compound & case & functional & remark & result \\
\hline
SiO2 (amorphous, densified) & reaction Si-O + H2 → Si-H + H-O of one molecule with one Si-O bond, single 1.65 Å bond picked for low TS energy, attacked Si 4-fold coordinated by O, leaving O 2-fold coordinated by Si, bond angle at that O 123° & r²SCAN on r²SCAN+rVV10 geometries & barely checked against measurements; the glass is a bond-switching model; probably about 0.2 eV too low, to judge by coupled cluster on molecules & relative TS energy ΔETS (w.r.t. the gas-phase reactant and guest-free glass) 1.82 eV; reaction barrier measured from the molecule's most stable state beside the bond 1.66 eV \\
hydroxylated HfO2 (monoclinic) (-111), 2.3 terminal + 2.3 bridging OH/nm^2 & reaction Cr(CO)6 → Cr(CO)5* + CO (neutral ligand's displacement), 1.31 nm² surface cell & r²SCAN+rVV10 & not checked against measurements; the barrier may be largely the molecule's release from another site & saddle-point energy relative to the separated reactants 0.67 eV; barrier for the back reaction of the adsorbed products 1.19 eV \\
otherwise H-covered diamond(111) & reaction NH3(g) → NH2* + H* (dissociative adsorption) at two neighbouring top atoms (bare C and bare C), 0.88 nm² cell & RPBE//r²SCAN+rVV10 & r2SCAN+rVV10 missed its lab check on barriers; a spin crossing wasn't calculated; a structure isn't fully relaxed; its electronic state is in doubt & saddle-point energy relative to the separated reactants 0.62 eV \\
a-HfAl2O5 & reaction Hf-O + NH3 → Hf-NH2 + H-O of one molecule with one Hf-O bond, one Hf–O bond (3.89 Å, chosen for a low saddle-point energy), Hf under attack 6-fold coordinated by O, leaving O shared by 1 Al and 2 Hf at 64°, 67° and 134° to the bond & r²SCAN on r²SCAN+rVV10 geometries & barely checked against measurements; a learned potential made the glass; other bonds change too; probably about 0.2 eV too low, to judge by coupled cluster on molecules; the search is unsure in glasses with a metal; the attacked bond doesn't fully break; a higher saddle may lie on the way; counted from a lower form of the glass & relative TS energy ΔETS (w.r.t. the gas-phase reactant and guest-free glass) 0.24 eV \\
InF3(01-12) & ligand transfer F* + Ga(CH3)3 → CH3* + GaF(CH3)2, which hands CH3 to a top In atom (originally bonded to 6 F), 1.17 nm² cell & HSE06-D3(BJ)//r²SCAN+rVV10 & r2SCAN+rVV10 missed its lab check on barriers; a higher saddle may lie on the way; the barrier may be largely the molecule's release from another site; the saddle may be that of another motion & transition-state energy vs. reactants at infinite separation -0.55 eV; ETS − E_products(ads) 0.67 eV \\
a-GeSe & reaction Ge-Ge + H2S → Ge-SH + H-Ge of one molecule with one Ge-Ge bond, for a typical Ge–Ge bond of 2.72 Å, with 2 Se and 1 Ge neighbors on the attacked atom and 2 Se and 2 Ge on the leaving atom, whose other bonds make angles of 114°, 115° and 127° with this bond & rev-vdW-DF2 on r²SCAN+rVV10 geometries & barely checked against measurements; a learned potential made the glass; probably about 0.2 eV too low, to judge by coupled cluster on molecules; includes a lasting rearrangement of the glass & relative TS energy ΔETS (w.r.t. the gas-phase reactant and guest-free glass) 1.10 eV \\
silicon (100)-(2×1) with a single hydrogen on each dimer atom & etch step I(g) → I (on its neighbour Si), with the surface's Si-Si (the named bond) parted, and Si-H formed (the first reaction of I• near the Si-Si dimer bond of (*Si)2(*SiH)SiI), 1.18 nm² surface cell & HSE06-D3(BJ)//r²SCAN+rVV10 & this method missed its lab check on barriers; a barrierless path may exist; another bond may react more easily; semilocal DFT tends to lower or remove radicals' barriers; the etchant has already bound at the start; the saddle may be that of another motion; without the halogen atom's spin-orbit coupling & transition-state energy vs. reactants at infinite separation -0.63 eV \\
amorphous Si:H at 10 at.% H concentration (cell composition H12Si108) & reaction Si-Si + HCl → Si-Cl + H-Si of one molecule with one Si-Si bond, minimum from a search over such bonds & PBE0-D3(BJ) on r²SCAN+rVV10 geometries & barely checked against measurements; a learned potential made the glass; some cells of the glass have a lower form; probably about 0.2 eV too low, to judge by coupled cluster on molecules; the molecule may have easier ways to react; the attacked bond doesn't fully break & relative TS energy ΔETS (w.r.t. the gas-phase reactant and guest-free glass) -0.07 eV \\
a-Hf2Si2O5N2 & reaction Si-O + HBr → Si-Br + H-O of one molecule with one Si-O bond, attack on Si bonded to 3 O and 1 N, cleaving one 1.61 Å bond to O that bridges 2 Si at 176°, site chosen for low TS energy & r²SCAN+rVV10 & barely checked against measurements; a learned potential made the glass; probably about 0.2 eV too low, to judge by coupled cluster on molecules; the search is unsure in glasses with a metal; the attacked bond doesn't fully break & relative TS energy ΔETS (w.r.t. the gas-phase reactant and guest-free glass) 1.15 eV \\
a-La2Hf2O7 & reaction Hf-O + NH3 → Hf-NH2 + H-O of one molecule with one Hf-O bond, minimum from a search over such bonds & rev-vdW-DF2 on r²SCAN+rVV10 geometries & barely checked against measurements; a learned potential made the glass; probably about 0.2 eV too low, to judge by coupled cluster on molecules; the search is unsure in glasses with a metal; the attacked bond doesn't fully break; a higher saddle may lie on the way & relative TS energy ΔETS (w.r.t. the gas-phase reactant and guest-free glass) 0.87 eV \\
a-As2Se3 & reaction As-Se + H2 → As-H + H-Se of one molecule with one As-Se bond, single 2.67 Å bond picked for low TS energy, attacked As 3-fold coordinated by Se, leaving Se 2-fold coordinated by As, bond angle at that Se 108° & rev-vdW-DF2 on r²SCAN+rVV10 geometries & barely checked against measurements; a learned potential made the glass; probably about 0.2 eV too low, to judge by coupled cluster on molecules & relative TS energy ΔETS (w.r.t. the gas-phase reactant and guest-free glass) 1.19 eV; reaction barrier measured from the molecule's most stable state beside the bond 0.86 eV \\
borosilicate glass with a 4:15 molar ratio of boron to silicon (model composition Si30B8O72) & reaction Si-O + NH3 → Si-NH2 + H-O of one molecule with one Si-O bond, attack on Si bonded to 4 O, cleaving one typical 1.61 Å bond to O that bridges 2 Si at 148° & PBE0-D3(BJ) on r²SCAN+rVV10 geometries & barely checked against measurements; the glass is a bond-switching model; probably about 0.2 eV too low, to judge by coupled cluster on molecules & relative TS energy ΔETS (w.r.t. the gas-phase reactant and guest-free glass) 1.53 eV; reaction barrier measured from the molecule's most stable state beside the bond 1.95 eV \\